Computed values

Task: estimate the r²SCAN result for a (001)-oriented surface of NbNiB2 in No. 62 (4.1 Å thick).
Answer: E_vac − E_F 4.80 eV

Task: estimate the r2SCAN+SOC result for La2AuIn8 in No. 123.
Answer: electronic DOS in a window of about ±0.4 eV centered on the Fermi energy 0.416 states/eV per atom

Q: What does r2SCAN+SOC give for MoSi3C4 in No. 25?
A: The ΔE_f is 0.05 eV per atom.

Q: What does r²SCAN give for a substitutional Cu impurity at the Mo site in La2MoO6 in No. 142 (substitution level 1/4)?
A: The net spin magnetization integrated over the cell is 5 μB and the maximum local spin moment is 1.050 μB.

Task: estimate the r2SCAN+rVV10 result for W2O3I4 in No. 2.
Answer: cell length a 7.494 angstrom, cell length b 8.386 angstrom and lattice constant c 9.363 angstrom

Q: What does r2SCAN+SOC give for a (110)-oriented surface of HfCu2In in No. 225 (4.5 Å thick)?
A: The E_vac − E_F is 4.17 eV.

Q: What does WC give for a substitutional Sc impurity at the Ba site (12-fold site) in Ba3SrNb2O9 in No. 164 (substitution level 1/9) (remark: doubtful: the moment doesn't fit the electron count, so bands are partly filled on this k-mesh)?
A: The net spin magnetization integrated over the cell is 0.726 μB and the maximum local spin moment is 0.078 μB.

Q: What does r2SCAN+D3(BJ) give for a neutral Al vacancy (site 2 of 2) in Al4TiGeO10 in No. 38 (pure-element reservoirs, 48-atom supercell)?
A: The ΔE_f is 13.26 eV.

Q: What does v2-sregTM give for a (101) film of BaMg (about 12 Å thick, with Sr for the outermost Ba)?
A: The electronic DOS in a window of about ±0.2 eV centered on the Fermi energy is 0.943 states/eV per atom.

Task: estimate the HSE result for a (110)-oriented surface of MgAg8Sn2 in No. 12 (3.9 Å thick).
Answer: E_vac − E_F 4.41 eV

Task: estimate the HSEsol result for a (010)-oriented surface of Au4Cu5Zn in No. 12 (7.7 Å thick).
Answer: theoretical energy gap 0.00 eV

Task: estimate the PBEsol+DMFT result for the (100) surface of ScFeC2 in P4/nmm (8.3 Å film).
Answer: max. long-lived d moment (PM state) 2.351 μB and max. d-shell μ_inst 2.618 μB

Task: estimate the MACE-MPA-0 (machine-learned potential) result for ZnHgSe2 in Cm.
Answer: V/N 27.1 Å³/atom

Q: What does r²SCAN give for a (10-10)-oriented film of Mo2Zn (roughly 12 Å in thickness, a {211} face of the cubic parent, outermost molybdenum substituted with niobium) (remark: doubtful)?
A: The E_vac − E_F is 3.60 eV.

Q: What does MACE-MPA-0+D3(BJ) (machine-learned potential) give for a substitutional Sb impurity at the S site (next to 1 As and 3 Bi) in Bi3AsS6 in No. 36 (substitution level 1/24)?
A: The substitutional energy is 1.49 eV.

Q: What does LDA give for a (001)-oriented surface of KInGe2O6 in No. 15 (5.4 Å thick)?
A: The electron affinity (EA) is 5.34 eV.

Task: estimate the GGA-PBEsol result for ScPdP in No. 62.
Answer: theoretical ε(lowest unoccupied) − ε(highest occupied) 0.000 eV

Task: estimate the HSE12 result for a (11-20)-oriented surface of CeTi2O6 in No. 162 (10.1 Å thick).
Answer: electron affinity (EA) 4.13 eV

Q: What does HSE06+D3 give for a sheet of In2Te3 in C2/m (1 layer)?
A: The nearest-neighbor distance averaged over all atoms is 2.787 angstrom, the separation of the outermost nuclei along the surface normal is 5.231 angstrom, the cell length a is 4.229 angstrom and the cell length b is 11.27 angstrom.

Q: What does PBEsol+DMFT give for K substituting for Ca in BaSrCaFeO6 in F-43m (1 in 4)?
A: The max. long-lived d moment (PM state) is 2.862 μB and the max. d-shell μ_inst is 3.129 μB.

Task: estimate the MACE-MPA-0 (machine-learned potential) result for V3Mo2Rh in No. 123.
Answer: V/N 14.4 Å³/atom

Q: What does optB88-vdW give for MgRh2NiC in No. 123 (remark: doubtful: the average over energy may be far from the value at the Fermi level itself, and can even change the other way)?
A: The electronic DOS in a window of about ±0.4 eV centered on the Fermi energy is 0.419 states/eV per atom.

Task: estimate the optB88-vdW result for a neutral Y vacancy in Mg5LaY2 in No. 139 (40-site supercell) (remark: doubtful: the average over energy may be far from the value at the Fermi level itself, and can even change the other way).
Answer: electronic DOS in a window of about ±0.4 eV centered on the Fermi energy 0.743 states/eV per atom

Q: What does HISS+SOC give for a (11-20)-oriented surface of TaNb2VC2 in No. 156 (4.6 Å thick)?
A: The theoretical energy gap is 0.00 eV.